Calculated properties

We ran r²SCAN on Li on Ga's site next to N on O's site in β-Ga2O3 in C2/m (in its lowest form at each charge) (remark: its two charges lie on unlike sites or axes; not checked against measurements) and found that its double donor level (+/2+) above Ev is 1.02 eV, its pressure coefficient of the (+2/+1) transition level relative to the valence band maximum is 10 meV/GPa and its pressure derivative of the (+2/+1) level depth below the conduction-band minimum is 35 meV/GPa.

When Se on O's site in α-quartz SiO2 in P3221 (net spin 1 μB at charge -1 and 0 μB at charge -2, in a metastable form at charge -2) is calculated with DD-r2SCAN (remark: one charge is never the lowest (negative U); it has rearranged away from the named sites), the double acceptor level (2-/-) above Ev is 9.54 eV and the double acceptor level (2-/-) below Ec is 1.04 eV.

We ran DD-r2SCAN on Mg on Al's site next to interstitial H in α-Al2O3 in R-3c (in its lowest form at each charge) (remark: not checked against measurements) and found that its transition level (0/2+) above Ev is 1.44 eV, its pressure coefficient of the (+2/0) transition level relative to the valence band maximum is -12 meV/GPa and its pressure derivative of the (+2/0) level depth below the conduction-band minimum is 62 meV/GPa.

We ran DD-RSH-CAM on a Sr dopant on a C site (SrC) in 4H-silicon carbide in P63mc (Wyckoff 2a site, 4-fold coordinated by Si, mean neighbour distance 1.89 Å) (remark: a lower state may be missing) and found that its triple donor level (2+/3+) above Ev is 1.64 eV, its triple donor level (2+/3+) below Ec is 1.69 eV, its double donor level (+/2+) above Ev is 2.10 eV, its double donor level (+/2+) below Ec is 1.24 eV, its transition level (-/+) above Ev is 2.80 eV and its transition level (-/+) below Ec is 0.54 eV.

We ran DD-RSH-CAM on a Co interstitial defect (Co_i) in zinc telluride (remark: a lower state may be missing; spin-orbit coupling matters here, and is left out; less sure for a partly filled d or f shell; a charge may not be stable; this method missed its lab check) and found that its donor level (0/+) above Ev is 2.60 eV, its donor level (0/+) below Ec is 0.21 eV, its acceptor level (-/0) above Ev is 2.67 eV and its acceptor level (-/0) below Ec is 0.13 eV.

We ran G0W0@r2SCAN + r2SCAN relaxation energies on an Ag dopant on a Zr site (AgZr) in zirconium dioxide in Pca21 (remark: less sure for a partly filled d or f shell; the host's gap may be too narrow; not converged with the cell's size; not checked against measurements) and found that its donor level (0/+) above Ev is 0.65 eV, its acceptor level (-/0) above Ev is 1.05 eV, its double acceptor level (2-/-) above Ev is 1.83 eV and its triple acceptor level (3-/2-) above Ev is 2.83 eV.

We ran DD-r2SCAN on an Au dopant on a Ga site (AuGa) in gallium(III) nitride (global-minimum configuration found for each charge state) (remark: not checked against measurements) and found that its donor level (0/+) above Ev is 1.12 eV, its pressure coefficient of the (+1/0) transition level relative to the valence band maximum is -1 meV/GPa and its pressure derivative of the (+1/0) level depth below the conduction-band minimum is 39 meV/GPa.

We ran r²SCAN on an Os interstitial defect (Os_i) in silicon (global-minimum configuration found for each charge state) (remark: one charge would lose its carrier to a band) and found that its double donor level (+/2+) above Ev is -0.14 eV, its pressure coefficient of the (+2/+1) transition level relative to the valence band maximum is -5 meV/GPa and its pressure derivative of the (+2/+1) level depth below the conduction-band minimum is -13 meV/GPa.

When a Cu dopant on a Ta site (CuTa) in orthorhombic tantalum(V) nitride (8f Wyckoff site, 6 N neighbours, mean distance 2.09 Å) is calculated with HSE06 (remark: less sure for a partly filled d or f shell; a charge may not be stable; this method missed its lab check), the transition level (4-/3-) above Ev is 2.24 eV and the transition level (4-/3-) below Ec is 0.03 eV.

We ran r2SCAN+rVV10 on Sn substituting for Se in free-standing monolayer 1T-PtSe2 (remark: an unsure charge correction; such values missed their lab check) and found that its double donor level (+/2+) above Ev is -0.57 eV, its double donor level (+/2+) below Ec is 2.14 eV, its CTL (+2/+1) w.r.t. vacuum is -6.52 eV, its double acceptor level (2-/-) above Ev is 1.93 eV, its double acceptor level (2-/-) below Ec is -0.36 eV and its CTL (-1/-2) w.r.t. vacuum is -4.02 eV.

When a W interstitial defect (W_i) in indium aluminum arsenide In3AlAs4 in P-43m (ordered phase of the alloy) is calculated with r2SCAN+rVV10 with HSE06 band edges (remark: a lower state may be missing; spin-orbit coupling matters here, and is left out; less sure for a partly filled d or f shell; a charge may not be stable; an unsure finite-size correction), the transition level (3+/4+) above Ev is 0.01 eV and the transition level (3+/4+) below Ec is 1.03 eV.

We ran DD-RSH-CAM on a Zn interstitial defect (Zn_i) in beta-silicon nitride in P63/m (remark: a lower state may be missing; a charge may not be stable; the carriers may be the host's own; this method missed its lab check) and found that its triple acceptor level (3-/2-) above Ev is 6.72 eV and its triple acceptor level (3-/2-) below Ec is 0.16 eV.

When a Ta interstitial defect (Ta_i) in aluminum nitride is calculated with G0W0@r2SCAN + r2SCAN relaxation energies (remark: a lower state may be missing; the guest may have taken a host atom's site; spin-orbit coupling matters here, and is left out; less sure for a partly filled d or f shell; an unsure finite-size correction; the host's gap may be too narrow; not converged with the cell's size; not checked against measurements), the transition level (4+/5+) above Ev is 1.65 eV.

When H_Se substitutional impurity in unsupported 2D penta-PdSe2 is calculated with r2SCAN+rVV10 (remark: such values missed their lab check), the donor level (0/+) above Ev is 0.47 eV, the donor level (0/+) below Ec is 1.14 eV, the CTL (+1/0) w.r.t. vacuum is -5.15 eV, the acceptor level (-/0) above Ev is 0.84 eV, the acceptor level (-/0) below Ec is 0.77 eV and the CTL (0/-1) w.r.t. vacuum is -4.77 eV.

When H_ad on free-standing ML SnO is calculated with r2SCAN+rVV10 (remark: one charge is never the lowest in HSE06 (negative U); such values missed their lab check), the donor level (0/+) above Ev is 1.91 eV, the donor level (0/+) below Ec is 1.51 eV, the CTL (+1/0) w.r.t. vacuum is -3.94 eV, the acceptor level (-/0) above Ev is 1.63 eV, the acceptor level (-/0) below Ec is 1.78 eV and the CTL (0/-1) w.r.t. vacuum is -4.22 eV.

We ran HSE06 on Sc on C's site in C in Fd-3m (in its lowest form at each charge) (remark: the spin is unsure) and found that its donor level (0/+) above Ev is 0.78 eV, its pressure coefficient of the (+1/0) transition level relative to the valence band maximum is 1 meV/GPa and its pressure derivative of the (+1/0) level depth below the conduction-band minimum is 4 meV/GPa.